Calculated properties

monoclinic InAlS₃ (C2/m)
functional: HISS+SOC
me*: 0.32 m_e

monoclinic Ba₂CN₂Br₂ (C2/m)
functional: r²SCAN+SOC
me*: 0.44 m_e

orthorhombic BaMg₂S₃ (Immm)
functional: WC
me*: 0.41 m_e

cubic TiRhAs (F-43m)
functional: DFT (PBEsol)
me*: 0.59 m_e

monoclinic Al₂TeSeS₃ (Cm)
functional: HSE06+D3(BJ)
me*: 0.26 m_e

LiMgCl2Br (P21/m)
functional: DFT (PBEsol)
me*: 0.36 m_e

orthorhombic K₂TeI₂Br₂ (Fmmm)
functional: DFT (r2SCAN)
me*: 0.42 m_e

trigonal GeGaSbSe (P3m1)
functional: MS1
remark: doubtful: the result may owe much to the strain of another method's geometry
me*: 0.16 m_e

rhombohedral MgLa₂HfO₆ (R-3)
functional: HISS
me*: 1.48 m_e

monoclinic Sb₆S₄Te₅ (Cm)
functional: HSE06+D3(BJ)
remark: doubtful: the result may have an error that comes from the set-up or the analysis
me*: 0.19 m_e

rhombohedral KClF₂ (R-3m)
functional: hybrid DFT (HSE06)
me*: 1.07 m_e

rhombohedral Ge₂O₃ (R-3)
functional: rev-vdW-DF2
me*: 1.34 m_e

Pb2Cd2S3Te (Cm)
functional: DFT (PBEsol)
me*: 0.26 m_e

Li2H6S3O (Cm)
functional: PBEsol+D3
me*: 0.58 m_e

Zr2MoW3O16 (P1)
functional: DFT (PBEsol)
me*: 1.34 m_e

monoclinic Cs₂PbSnGeTe₄ (Cm)
functional: DFT (r2SCAN)
me*: 0.32 m_e

tetragonal CaSn₂S₃ (I4/mmm)
functional: r²SCAN+SOC
me*: 0.10 m_e

orthorhombic Ca₈BiSbTe₄Br₂ (C222)
functional: DFT (r2SCAN)
me*: 0.35 m_e

Li4Tl2Al2SeS7 (P1)
functional: DFT (r2SCAN)
me*: 0.44 m_e

triclinic ordered ZrIBr₀.₂₅Cl₀.₇₅ (P1)
functional: rVV10
remark: doubtful
me*: 0.83 m_e

monoclinic Ge₈Sn₄SeSTe₁₀ (Cm)
functional: hybrid DFT (HSE06)
remark: doubtful: the cells may differ in a second way, such as a distortion that only some of them made, so their differences needn't come from the stated change
me*: 0.17 m_e

triclinic PdSeI₂ (P-1)
functional: SCAN+rVV10
remark: doubtful: the gap is so narrow that the bands may be inverted
me*: 0.27 m_e

monoclinic MnGeCl₄ (C2/m)
functional: hybrid DFT (HSE06)
remark: doubtful
me*: 0.68 m_e

tetragonal BaMgAsH (P4/nmm)
functional: DFT-LDA
me*: 0.59 m_e